DFT results

BaZrO3 (space group I4/mcm, #140) (using the SrZrO3 cell parameters) was studied in DFT-PBEsol, where its nearest-neighbor distance averaged over all atoms equals 2.191 angstrom and its Ba-site bond length averaged over the 8 nearest neighbours equals 2.799 angstrom.
Within DFT-PBEsol, Ag2CuSn (space group Pm, #6) (+2.4% biaxial strain parallel to (001), zero out-of-plane strain) is found to have a nearest-neighbor distance averaged over all atoms of 2.790 angstrom, a minimum first-shell distance around Cu of 2.729 angstrom and a longest Cu–X distance (X = first-shell neighbor) of 3.148 angstrom.
A freestanding sheet of NbSTe was studied in DFT-PBEsol (remark: doubtful), where its nearest-neighbor distance averaged over all atoms equals 2.561 angstrom, its thickness between the outermost atoms equals 3.349 angstrom, its cell parameter a equals 3.470 angstrom and its Nb-site bond length averaged over the 3 nearest neighbours equals 2.445 angstrom.
ZrSiO4 (space group P2_1, #4) (using the GeSiO4 cell parameters) was studied in DFT-PBE, where its nearest-neighbor distance averaged over all atoms equals 1.740 angstrom and its Zr-site bond length averaged over the 4 nearest neighbours equals 1.971 angstrom.
Within DFT-PBEsol, wurtzite BeO (space group P6_3mc, #186) (+2.25% shear, axes [0001] and [11-20]) is found to have a nearest-neighbor distance averaged over all atoms of 1.640 angstrom, a minimum first-shell distance around Be of 1.640 angstrom and a longest Be–X distance (X = first-shell neighbor) of 1.654 angstrom.
Within DFT-r2SCAN, 4H-Ag (space group P6_3/mmc, #194) (+4.5% shear, axes [0001] and [11-20]) is found to have a nearest-neighbor distance averaged over all atoms of 2.856 angstrom, a minimum first-shell distance around Ag of 2.856 angstrom and a longest Ag–X distance (X = first-shell neighbor) of 2.962 angstrom.
Within DFT-PBE, LaTaO4 (space group P-4m2, #115) (using the LuTaO4 cell parameters) is found to have a nearest-neighbor distance averaged over all atoms of 2.147 angstrom and a La-site bond length averaged over the 4 nearest neighbours of 2.333 angstrom.
TaTiN2 (space group P-6, #174) (using the TaVN2 cell parameters) was studied in DFT-PBE, where its nearest-neighbor distance averaged over all atoms equals 2.045 angstrom and its Ti-site bond length averaged over the 6 nearest neighbours equals 2.092 angstrom.